Simulation summary

formula, space group, case, theory, remark, result
HfO₄Si, I4₁/amd, "complex formed by a silicon vacancy and a phosphorus substitutional on silicon, charge 0, spin 1/2, about C1 symmetry, nucleus: O with 1 Si at 1.63 Å and 2 Hf at 2.13 to 2.23 Å, 2.66 Å from the atom with the most spin", DD-PBE0 on HSE06 geometries, "the sign means little, as η is near 1", ¹⁷O C_Q -2.59 MHz
zircon (O₄SiZr), -, "complex formed by interstitial hydrogen and an aluminum substitutional on silicon, charge +1, spin 1/2, about C1 symmetry, nucleus: O with 1 Si at 1.63 Å and 2 Zr at 2.13 to 2.34 Å, 2.68 Å from the atom with the most spin", r2SCAN on HSE06 geometries, -, ¹⁷O C_Q 2.81 MHz; net spin within the atom's Voronoi cell 0.078 electrons